We ran r²SCAN+rVV10 with HSE06 band edges on Mo(110) on Ca-ended CaZrO3(010) (orthorhombic perovskite structure) and found that its n-type Schottky barrier is 1.34 eV.

We ran r²SCAN+rVV10 on the cubic HfC(100)/monoclinic Ba3As14(010) interface, fit 2 (remark: this method failed a lab check: work of separation) and found that its interface separation energy is 0.659 J/m^2.

When the hexagonal ZrB2(10-11)/rhombohedral CuGaO2(01-12) interface is calculated with r²SCAN+rVV10, the shortest distance across the interface is 1.50 Å and the interface dipole is -0.0757 eV.

We ran r²SCAN+rVV10 with HSE06 band edges on the cubic PbTe(100)/cubic AlP(110) heterointerface and found that its valence band lineup (PbTe measured from AlP) is 0.702 eV and its conduction band lineup (PbTe measured from AlP) is -1.18 eV.

We ran r²SCAN+rVV10 with HSE06 band edges on the cubic SnF3(111)/cuprite Cu2O(111) heterointerface and found that its valence band lineup (SnF3 measured from Cu2O) is -2.35 eV and its conduction band lineup (SnF3 measured from Cu2O) is -0.336 eV.

When the 2D heterostructure SbI3/In2Se3-tet is calculated with r²SCAN+rVV10 with HSE06 band edges, the conduction band lineup (SbI3 measured from In2Se3-tet) is -0.0341 eV.

We ran r²SCAN+rVV10 on Fm-3m HfN(100) on P63/mmc AuSn(10-11) and found that its interface separation energy is 2.25 J/m^2, its shortest distance across the interface is 2.44 Å and its Φ(HfN) − Φ(AuSn) is -2.30 eV.

When the cubic TbNiSb(110)/cubic SrTiO3(110) interface is calculated with r²SCAN+rVV10, the interface separation energy is 1.63 J/m^2, the shortest distance across the interface is 1.98 Å and the interface dipole is -0.156 eV.